DFT results

1. Pd3S2 in R32, (10-11) surface, 13.1 Å film: r²SCAN+SOC mean density of states in a window of roughly ±0.2 eV centred on EF 0.416 states/eV per atom
2. Pb₃Sn₃SeTe₅ in P2/m, (110) face, 7.7-Å-thick slab: PBEsol calculated smallest direct gap 0.651 eV
3. PdTl₂F₆ (palladium thallium fluoride) in P3̄m1, (101̄1) face, 10.4-Å-thick slab: HLE16 IP 9.45 eV
4. CrNi₂ intermetallic in I4/mmm, (001) face, 10.7-Å-thick slab: BLYP (remark: doubtful: it includes the strain energy of another functional's geometry) surface energy γ 1.58 J/m²
5. Ta2Mn in I4/mmm, (001) surface, 9.7 Å film: r²SCAN+rVV10 work function Φ 4.46 eV
6. Ba2TbNbO6 in I4/m, (100) surface, 11.9 Å film: r²SCAN largest single-site spin moment (m_max) 5.860 μB
7. TaV₅W₆ intermetallic in Immm, (001) face, 6.5-Å-thick slab: r²SCAN surface energy γ 3.29 J/m²
8. La₈AgCu₂ intermetallic in C2/m: PET-MAD-S 1.6 (machine-learned potential) E_form -0.07 eV per atom
9. BaCoAuP (barium cobalt gold phosphide) in P4/nmm: LDA (remark: doubtful: it includes the strain energy of another functional's geometry) E_form -0.81 eV per atom
10. Ni₄Cu₃Al intermetallic in I4/mmm, (100) face, 3.6-Å-thick slab: N12 (remark: doubtful: it includes the strain energy of another functional's geometry) surface energy γ 2.03 J/m²
11. LaMnNP in P4/nmm: r²SCAN mean density of states in a window of roughly ±0.4 eV centred on EF 0.186 states/eV per atom, spin polarisation in the vicinity of the Fermi level 12.03 %, largest single-site spin moment (m_max) 1.969 μB
12. Ca₃Mg₄Sc intermetallic in P4/mmm, sodium atom occupying a calcium lattice site (next to 5 Ca, 8 Mg and 1 Sc), 1 out of 12: PBEsol cell length a 3.732 Å, c-axis lattice parameter 16.11 Å, average bond length at the dopant site (14 nearest neighbors) 3.544 Å, ΔV_atom/V_atom -0.349 %
13. A15 Mo₃Ge: PBEsol mean density of states in a window of roughly ±0.4 eV centred on EF 0.508 states/eV per atom
14. K2HgSnSe4 in I-42m, Au substituting for Hg, 1 in 4: PBEsol net spin magnetisation per cell 1 μB, largest single-site spin moment (m_max) 0.228 μB
15. Ni₆In₂C (nickel indium carbide) in P4/mmm, chlorine atom occupying a carbon lattice site, 1 out of 4: PET-OMat-S (machine-learned potential) substitution energy E_sub 1.33 eV
16. ScBi₃Sb₂Te₉ in P3m1, tin atom occupying a bismuth lattice site (site 3 of 3), 1 out of 9: r²SCAN+D3(BJ) substitution energy E_sub 0.15 eV